C22H25Br2NO2S2Ge [#2] by r2SCAN+D3(BJ) → heat of formation -0.13 eV/atom
As5B6N [#25] by PBEsol → heat of formation 0.01 eV/atom
Ag2AuAl [P4/mmm] by PBEsol → heat of formation -0.09 eV/atom
C4H6N4O3S2 [P-1] by HSE06+D3(BJ) → heat of formation -0.33 eV/atom
MgS3Si [#15] by PBEsol → heat of formation -0.94 eV/atom
C4LaSi4 [#187] by PBEsol → heat of formation 0.25 eV/atom
As2AuU [#129] by PBEsol → heat of formation -0.41 eV/atom
Ir2TaV [#107] by PBEsol → heat of formation -0.54 eV/atom
BiKMg [#129] by PET-OMAD-S+D3(BJ) (machine-learned potential) → heat of formation -0.52 eV/atom
NaHg2GaS4 [P1] by PBEsol → heat of formation -0.53 eV/atom
GaNiZr [#194] by RPA@r2SCAN → heat of formation -0.60 eV/atom
CdPbSe4Sn2 [#74] by MS0 (remark: doubtful: it includes the strain energy of another functional's geometry) → heat of formation -0.40 eV/atom
BaNbO3 [#194] by SevenNet-l3i5 (machine-learned potential) → heat of formation -2.72 eV/atom
Co4Ga3V [#65], Cmmm-ordered, unlike-pair fraction 42% by PBEsol → heat of formation -0.33 eV/atom
CrCu4 [P-1] by BEEF-vdW (remark: not the ground state; doubtful: it includes the strain energy of another functional's geometry) → heat of formation 0.20 eV/atom
CoFe4Ni3 [#123] by PET-OMat-S (machine-learned potential) → heat of formation -0.03 eV/atom
Ni3Se4Tl2 [#69] by r2SCAN (remark: doubtful: it includes the strain energy of another functional's geometry) → heat of formation -0.36 eV/atom
ClLuSe [#59] by vdW-DF-C09 → heat of formation -2.17 eV/atom
AgHg2InS2Se2 [#1] by HSE06 (remark: doubtful: it includes the strain energy of another functional's geometry) → heat of formation -0.40 eV/atom
AlHfN3Nb [#164], P-3m1-ordered, unlike-pair fraction 0% by PBEsol → heat of formation -1.39 eV/atom
CdGeP2 [#8] by PET-OMAD-S (machine-learned potential) → heat of formation 0.04 eV/atom; vs lab value: CdGeP2 (I-42d): formation enthalpy -97.2 kJ/mol
CoO6Pb2W [#12] by PBEsol → heat of formation -1.53 eV/atom
AlSnV6 [#200] by MS-PBEl → heat of formation -0.13 eV/atom
famatinite-type In0.75Ga0.25As [#121] by r2SCAN → heat of formation -0.40 eV/atom
Cu5Ni3 [#65] by MS-B86bl (remark: doubtful: it includes the strain energy of another functional's geometry) → heat of formation 0.05 eV/atom
Au3BiTe4 [I4/mmm] by TM (remark: doubtful: it includes the strain energy of another functional's geometry) → heat of formation 0.05 eV/atom
Zr3Co3Zn2Hg [Amm2], Amm2 order with 50% unlike pairs by r2SCAN → heat of formation -0.23 eV/atom
GaNaSi [#129] by MACE-MPA-0 (machine-learned potential) → heat of formation -0.04 eV/atom
MoNi5Si6 [#99] by PBEsol → heat of formation -0.49 eV/atom
FO4RbS [#2] by r2SCAN (remark: doubtful: it includes the strain energy of another functional's geometry) → heat of formation -1.45 eV/atom
ordered SnS1.5Te0.25Se0.25 [#6] by rev-vdW-DF2 → heat of formation -0.32 eV/atom
In2SnTe [#122] by WC (remark: doubtful: it includes the strain energy of another functional's geometry) → heat of formation -0.10 eV/atom